Calculated properties

r2SCAN on a learned potential's geometries predicts that an extra N atom in amorphous W2C (mean over cells) (remark: the chain of hops may not join up in DFT; a learned potential made the glass) has a mean elementary jump distance along the easiest system-spanning path of 1.5 Å. r2SCAN on a learned potential's geometries predicts that a single C atom inserted into amorphous Mo2C (mean over cells) (remark: exchange with the host's own atoms wasn't searched, and may be easier; a learned potential made the glass) has a mean elementary jump distance along the easiest system-spanning path of 1.4 Å.